Computed values

1. Ga8In3Sr3 [Immm]: r²SCAN product of resistivity and electron mean free path along the least favourable axis 30.1 ×10⁻¹⁶ Ω m²
2. Ba3SrPt8 [R3m]: r²SCAN product of resistivity and electron mean free path along the least favourable axis 19.7 ×10⁻¹⁶ Ω m²
3. Au5Mg4Sb [P4/mmm]: r²SCAN product of resistivity and electron mean free path along the least favourable axis 20.5 ×10⁻¹⁶ Ω m²
4. B3Si3W10 [Fmm2]: r²SCAN product of resistivity and electron mean free path along the least favourable axis 14.7 ×10⁻¹⁶ Ω m²
5. La5Si4 [P41212]: r²SCAN product of resistivity and electron mean free path along the least favourable axis 61.7 ×10⁻¹⁶ Ω m², spin polarisation of the current 20 %
6. LaPd9Y2 [P4/mmm]: r²SCAN product of resistivity and electron mean free path along the least favourable axis 27.5 ×10⁻¹⁶ Ω m²
7. Ga4IrZr [Cmcm]: r²SCAN product of resistivity and electron mean free path along the least favourable axis 31.3 ×10⁻¹⁶ Ω m²
8. AgZn3Ga [Cmcm]: r²SCAN product of resistivity and electron mean free path along the least favourable axis 15.6 ×10⁻¹⁶ Ω m²
9. AgMg2Zn3 [R-3m]: r²SCAN product of resistivity and electron mean free path along the least favourable axis 13.7 ×10⁻¹⁶ Ω m²
10. Ti3Rh2Pt [P4/mmm]: r²SCAN product of resistivity and electron mean free path along the least favourable axis 10.6 ×10⁻¹⁶ Ω m²
11. Au2CaGe2Sr [P-3m1]: r²SCAN product of resistivity and electron mean free path along the least favourable axis 46.3 ×10⁻¹⁶ Ω m², spin polarisation of the current -10 %
12. ordered NbSe1.5S0.5 [P-6m2]: r²SCAN+rVV10 product of resistivity and electron mean free path along the least favourable axis 135 ×10⁻¹⁶ Ω m², spin polarisation of the current 33 %
13. AgAuSr [Pnma]: r²SCAN product of resistivity and electron mean free path along the least favourable axis 25.6 ×10⁻¹⁶ Ω m²
14. Pd12TaY3 [P4/mmm]: r²SCAN product of resistivity and electron mean free path along the least favourable axis 33.4 ×10⁻¹⁶ Ω m²
15. Pd15Sn4Zr [P4/mmm]: r²SCAN product of resistivity and electron mean free path along the least favourable axis 71.3 ×10⁻¹⁶ Ω m²
16. Mn3RhTi4 [Pmmm]: r²SCAN product of resistivity and electron mean free path along the least favourable axis 16.0 ×10⁻¹⁶ Ω m², spin polarisation of the current -23 %
17. AuCdYb [Pnma]: r²SCAN product of resistivity and electron mean free path along the least favourable axis 19.9 ×10⁻¹⁶ Ω m²
18. CoNiRhV [Pmmm]: r²SCAN product of resistivity and electron mean free path along the least favourable axis 15.1 ×10⁻¹⁶ Ω m², spin polarisation of the current -60 %
19. Cm4NiRh3 [Pmm2]: r²SCAN product of resistivity and electron mean free path along the least favourable axis 28.1 ×10⁻¹⁶ Ω m²
20. Au9LaPd3 [C2/m]: r²SCAN product of resistivity and electron mean free path along the least favourable axis 25.4 ×10⁻¹⁶ Ω m²
21. CoPZr4 [P4/mcc]: r²SCAN product of resistivity and electron mean free path along the least favourable axis 23.3 ×10⁻¹⁶ Ω m², spin polarisation of the current -3 %
22. Mg2Pd3Ga2 [C2/m]: r²SCAN product of resistivity and electron mean free path along the least favourable axis 16.7 ×10⁻¹⁶ Ω m²
23. In4NbTi5 [P4/mmm]: r²SCAN product of resistivity and electron mean free path along the least favourable axis 186 ×10⁻¹⁶ Ω m², spin polarisation of the current -11 %
24. In2SrY [P4/mmm]: r²SCAN product of resistivity and electron mean free path along the least favourable axis 20.1 ×10⁻¹⁶ Ω m²
25. Ca5In4Zn [P4/mmm]: r²SCAN product of resistivity and electron mean free path along the least favourable axis 15.0 ×10⁻¹⁶ Ω m²
26. Ga2Pd4ScY [P-6m2]: r²SCAN product of resistivity and electron mean free path along the least favourable axis 21.2 ×10⁻¹⁶ Ω m²
27. Ge3Ni12W [P4/mmm]: r²SCAN product of resistivity and electron mean free path along the least favourable axis 60.8 ×10⁻¹⁶ Ω m²
28. CCr2 [Pnma]: r²SCAN product of resistivity and electron mean free path along the least favourable axis 19.7 ×10⁻¹⁶ Ω m²
29. Nb8Ga [Fmmm]: r²SCAN product of resistivity and electron mean free path along the least favourable axis 15.3 ×10⁻¹⁶ Ω m²
30. Ga3La2Pt4Sc [P-4m2]: r²SCAN product of resistivity and electron mean free path along the least favourable axis 48.1 ×10⁻¹⁶ Ω m²
31. Cu3S2Se [Cmcm]: r²SCAN product of resistivity and electron mean free path along the least favourable axis 156 ×10⁻¹⁶ Ω m²
32. AsAu3Ba [I4mm]: r²SCAN product of resistivity and electron mean free path along the least favourable axis 30.9 ×10⁻¹⁶ Ω m²